Simulation summary

Crystal & Space group & Theory & Average volume per atom [Å3/atom] \\
\hline
Ni5Cu2Au2 & Immm & DFT-PBEsol & 12.1 \\
Ge$_2$Hf$_2$Pt & C2/m & DFT-PBEsol & 17.4 \\
BiIn$_2$Se & C2/m & hybrid DFT (HSE06) & 27.8 \\
AgAlCu & P2$_1$/m & DFT-PBEsol & 14.2 \\
AlBCo$_4$ & I422 & DFT-PBEsol & 9.9 \\
CuO$_6$ScSr$_2$ & Fm-3m & DFT-PBEsol & 11.9 \\
MgPd$_6$Zn$_5$ & Cmmm & DFT-PBEsol & 13.9 \\
Ag$_2$CoCu$_2$ & I4/mmm & EAM (force field) & 14.2 \\